With RPBE//rev-vdW-DF2, we obtain for the reaction Ru(cymene)(tmm)* → Ru(cyclo[C(C(CH3)2)CHCHC(CH3)CHCH])(tmm)* + H* on Ru(0001) precovered with 7.5 CO per nm² (1.59 nm² cell, cymene: p-cymene, tmm: trimethylenemethane) (remark: the barrier may be far too high, as the path may not begin at the reactant's lowest pose; any barrier to entering the layer is left out) a transition-state energy referenced to the vapour-phase reactant of 3.96 eV.
Calculations on the reaction C2H5* + H* → C2H6(g) (recombinative desorption) at two bonded surface atoms (Ga-C2H5 and Sb-H) on otherwise clean GaSb(110) (1.58 nm² cell) with ωB97M-V//r2SCAN+rVV10 (remark: not checked against measurements) yield a reaction energy to the separated products of -0.23 eV, a reaction energy to the adsorbed products, before desorption of -0.54 eV and a desorption energy E_des (gaseous product) of 0.31 eV.